DFT results

formula & symmetry & system & method & remark & isotropic ⁹¹Zr hyperfine coupling a [MHz] \\
\hline
monoclinic zirconium(IV) oxide & P2₁/c & complex of a lanthanum-on-zirconium substitution and a nitrogen-on-oxygen substitution, charge +3, spin 1/2, on the O site with 3 Zr at a mean 2.09 Å, about C1 symmetry, nucleus: Zr with 7 O at 2.02 to 2.30 Å and 1 N at 2.58 Å, 2.58 Å from the atom with the most spin & r²SCAN on HSE06 geometries & the isotropic part is numerically unsure by about 3 MHz; the isotropic part lacks core polarization; in a test radical the isotropic part was over 25% off the all-electron value & -10.8 \\